[rev-vdW-DF2] Cd4SeSnTe4 in P4mm (remark: doubtful: the cell's symmetry or starting geometry may have kept it from a lower structure): volume = 26.2 Å³ per atom